DFT results

## Nb2CSb [R-3m], neutral Nb vacancy, 28-atom cell, from the pure elements
r2SCAN results
E$_{form}$: 1.97 eV